Simulation summary

[HISS] a regular C-C bond with added H and OH near the interface of SiO2 on the polar faces of 4H-SiC (model 4), 1.1 Å into the 4H-SiC from interface 1, the Si face, (0001), of 4H-SiC against SiO2 (remark: one site in one model; a lower structure may be missing; the defect moves or rebonds away from this site; a nearby site is lower; a lower state of another sort isn't counted; not checked against measurements): passivation reaction energy (negative if exothermic) exchanging atoms with H2 molecules and O2 molecules (Fermi level at mid-gap of 4H-SiC) = -0.72 eV, passivation reaction energy (negative if exothermic) from H2O (Fermi level at mid-gap of 4H-SiC) = 2.04 eV